First-principles data

Formula	Case	Method	Remark	Core-level Zn 2p binding-energy shift (relative to its element's mean in the defect-free film) [eV]
amorphous InGaZnO4	Zn atom (with a share of the trapped electrons; neighbours O at 1.97 and 2.07 Å; H at 2.02 Å; nearest metal In at 2.75 Å; 1.91 Å from the defect) at an O vacancy holding one H (charge -1; as H on metal; the missing O was bonded to 1 Ga and 2 Zn; nearest metals Ga at 1.7 Å, Zn at 1.9 Å, Zn at 2.1 Å, Ga at 3.2 Å and Ga at 3.6 Å)	r2SCAN ΔSCF	not checked against measurements; a learned potential made the glass; it may ionize in a larger cell; metals trap two of the electrons, and in HSE06 such forms are almost never as stable as charge +1; without the cell's charged background, about 0.2 eV higher per unit of positive charge	0.17